First-principles data

PbZrO4 (#13), temperature: 300, bands: hse06, doping: 18 by Boltzmann transport with scattering in proportion to the density of states (r2SCAN's bands fitted to HSE06's, with spin-orbit coupling) -> S (ne = 10¹⁸ cm⁻³, T = 300 K, τ⁻¹ ∝ DOS) -375 μV K⁻¹, thermopower at room temperature for hole doping of 10¹⁸ cm⁻³ (scattering rate ∝ DOS) 654 μV K⁻¹